According to DFT-r2SCAN, tetragonal Ti3GaAl2 in P4/mmm, No. 123 has a volume of 15.9 Å³ per atom.
At the r2SCAN+DMFT at 600 K with a fixed double counting, paramagnetic level, trigonal Ti4CrGe3 in P-31m, No. 162 (double counting: fixed, bands: r2scan, kelvin: 600) shows a DMFT gap in the paramagnetic phase of 0.0 eV, a m*/m_band (DMFT) of 1.24, a Sommerfeld constant per formula unit calculated within DMFT of 13.7 mJ/(mol K²), a long-time local moment from DMFT of 0.23 Bohr magnetons and an instantaneous on-site magnetic moment m_inst (DMFT) of 1.877 Bohr magnetons.
According to DFT-r2SCAN, trigonal CoV2F9 in P-3m1, No. 164 has a largest local moment of 2.69 Bohr magnetons, a volume magnetization μ0M of 0.00 T, a Fermi-level spin polarization magnitude of 100 % and an E(lowest non-FM order) − E(FM) of -16 meV per magnetic atom.
At the DFT-r2SCAN level, cubic MgTi3N in Pm-3m, No. 221 shows a formation energy from the elements of -0.78 eV/atom.
According to r2SCAN with spin-orbit coupling in second variation, orthorhombic Fe5B6 in Cmmm, No. 65 has an orbital contribution μL to the moment of the most magnetic atom in r²SCAN of 0.018 Bohr magnetons.
According to DFT-HSE06, orthorhombic Ti2VO4 in Fdd2, No. 43 has a computed Eg (direct) of 1.51 eV, a crystallographic density Dx of 4.77 g/cm3 and a formation energy with respect to competing phases of 29 meV atom⁻¹.
At the r2SCAN+rVV10 level, CuAu-I ordered InGaAs2 in P-4m2 shows a shear modulus of 36 GPa and an elastic modulus (E) of 92 GPa.
According to DFT-r2SCAN, tetragonal Rb2HgSnSe4 in I-42m, No. 121 has a volume of 31.2 Å³ per atom.
At the DFT-r2SCAN level, the (13-1) surface of Mg2Ni7 in C2/m shows a specific surface energy of 1.98 J m-2.
At the the RPA on the bulk modulus (on r2SCAN's orbitals) level, Hf4CN3 in R-3m shows a RPA bulk modulus of 280 GPa.
According to DFT-HSE06, orthorhombic AlSiCN in Pmc21, No. 26 has a computed VBM–CBM gap of 2.85 eV.
According to DFT-HSE06, monoclinic ordered Hf0.25Ti0.75O2 in P2/c, No. 13 has a volume of 10.7 Å³ per atom.